Task: estimate the rev-vdW-DF2 result for adsorbed CH2CH2I on Ir(111) with preadsorbed F at 11.6 atoms/nm² (simulation cell of 1.03 nm² in the surface plane).
Answer: d(C_ads–Ir_surf), shortest 2.12 Å, d(I_ads–Ir_surf), shortest 2.68 Å, longest intra-adsorbate C-H bond length 1.11 Å, C–C bond length in the adsorbate 1.49 Å and adsorbate C–I bond length 2.25 Å